First-principles data

PtReS$_2$Se$_2$ (space group No. 156) by PBE+D3(BJ) -> volume 18.6 Å³/atom
ordered Cd$_{0.5}$Hg$_{0.5}$Te (space group No. 115) by PBE+D3 -> volume 34.7 Å³/atom
ordered AlP$_{0.2}$As$_{0.4}$Sb$_{0.4}$ (space group No. 8) by PET-MAD-S 1.6 (machine-learned potential) -> volume 24.9 Å³/atom
BaMnS$_3$ (space group No. 194), no spin by DFT-PBE -> volume 21.3 Å³/atom